DFT results

LiNpCl5 [C2/c, #15] by r²SCAN+U → nearest-neighbour Li–Cl distance 2.36 Å, nearest-neighbour Np–Cl distance 2.58 Å
Fr3Pb4F12 [Im-3m] by r2SCAN → nearest-neighbour Pb–F distance 2.39 Å, nearest-neighbour Fr–F distance 3.24 Å
Hf3Co4Ge2Si2 [Immm, #71] by r2SCAN → nearest-neighbour Co–Si distance 2.33 Å, nearest-neighbour Co–Ge distance 2.37 Å, nearest-neighbour Hf–Ge distance 2.70 Å, nearest-neighbour Hf–Si distance 2.72 Å
ScVB3 [Cmcm, #63] by r2SCAN → minimum B–B interatomic distance 1.77 Å, nearest-neighbour V–B distance 2.29 Å, nearest-neighbour Sc–B distance 2.43 Å
CaNpF6 [Fm-3m, #225] by r²SCAN+U → nearest-neighbour Np–F distance 2.17 Å, nearest-neighbour Ca–F distance 2.25 Å
BaIrAuGa2 [P4/mmm] by r2SCAN → nearest-neighbour Ir–Ga distance 2.37 Å, nearest-neighbour Ir–Au distance 2.71 Å, nearest-neighbour Ba–Au distance 3.35 Å
RbKBa2Br6 [R3, #146] by r²SCAN+rVV10 → nearest-neighbour Ba–Br distance 3.18 Å, nearest-neighbour K–Br distance 3.25 Å, nearest-neighbour Rb–Br distance 3.35 Å
C18H14FNO3S [P-1, #2] by r²SCAN+rVV10 → nearest-neighbour H–N distance 1.02 Å, nearest-neighbour C–H distance 1.08 Å, nearest-neighbour C–F distance 1.34 Å, nearest-neighbour C–O distance 1.37 Å, minimum C–C interatomic distance 1.38 Å, nearest-neighbour O–S distance 1.43 Å
Li2Nb4O11 [C2/c, #15] by r2SCAN → nearest-neighbour Nb–O distance 1.91 Å, nearest-neighbour Li–O distance 1.97 Å
Na3Ag3P2 [R-3m, #166] by r2SCAN → nearest-neighbour Ag–P distance 2.46 Å, nearest-neighbour Na–P distance 2.84 Å, minimum Na–Na interatomic distance 3.52 Å
Y2Ru2Ir3B4 [Fmmm] by r2SCAN → nearest-neighbour Ir–B distance 2.12 Å, nearest-neighbour Ru–B distance 2.21 Å, nearest-neighbour Y–Ir distance 3.05 Å
V2CrPd [P4/mmm, #123] by r2SCAN → nearest-neighbour V–Cr distance 2.54 Å, nearest-neighbour V–Pd distance 2.69 Å
Ag5Al2 [C2/m, #12] by r2SCAN → nearest-neighbour Ag–Al distance 2.75 Å
CuAg4In [P4/mmm] by r2SCAN → nearest-neighbour Cu–Ag distance 2.66 Å, minimum Ag–Ag interatomic distance 2.89 Å, minimum In–In interatomic distance 3.01 Å
BaPb2Cl6 [P-31m, #162] by r²SCAN+rVV10 → nearest-neighbour Pb–Cl distance 2.89 Å, nearest-neighbour Ba–Cl distance 3.07 Å
C9H4Br3N [P21/c] by r²SCAN+rVV10 → nearest-neighbour C–H distance 1.08 Å, nearest-neighbour C–N distance 1.31 Å, minimum C–C interatomic distance 1.37 Å, nearest-neighbour C–Br distance 1.89 Å